| compound | case | functional | remark | result |
|---|---|---|---|---|
| the reaction Ru(acac)2(CO)2* → Ru(acac)(CO)2* + acac* on Ru(10-15) precovered with 1.2 acac per nm² | 1.69 nm² cell, acac: acetylacetonate | harmonic transition-state theory on r2SCAN+rVV10//rev-vdW-DF2 | the same calculation in rev-vdW-DF2 missed its lab check on clean surfaces' barriers; DFT didn't follow the whole path; may be too fast, as any rise to the separated fragments isn't counted | log10 of the forward rate constant in s⁻¹ (200 °C) 6.7; log10 of the forward rate constant in s⁻¹ (300 °C) 8.0; log10 of the forward rate constant in s⁻¹ (400 °C) 9.0; log10 of the reaction probability per collision from the gas (300 °C, if the layer doesn't block it) 0.0 |
| the reaction IrH(CO)4* → Ir(CO)4* + H* on Ir(111) precovered with 5.8 CO per nm² | 1.03 nm² cell | harmonic transition-state theory on optB88-vdW//rev-vdW-DF2 | the same calculation in rev-vdW-DF2 missed its lab check on clean surfaces' barriers; the layer rearranges into a higher form than its reference, and a lower one may exist; an adsorbed state may be short-lived; it may split as it lands; only an estimate, as no saddle converged; may be too fast, as any rise to the separated fragments isn't counted | log10 of the forward rate constant in s⁻¹ (200 °C) 11.7; log10 of the forward rate constant in s⁻¹ (300 °C) 12.0; log10 of the forward rate constant in s⁻¹ (400 °C) 12.2 |
| reaction Mo(CH2CHCH2)Cp(CO)2* → Mo(CH2CHCH2)(CO)2* + (Cp)* on Mo(321) | - | harmonic transition-state theory on optB88-vdW//rev-vdW-DF2 | the same calculation in rev-vdW-DF2 missed its lab check on barriers; an adsorbate's ring lies on the surface, and has nearly left its metal | log10 of the forward rate constant in s⁻¹ (200 °C) 8.4; log10 of the forward rate constant in s⁻¹ (300 °C) 9.3; log10 of the forward rate constant in s⁻¹ (400 °C) 9.9 |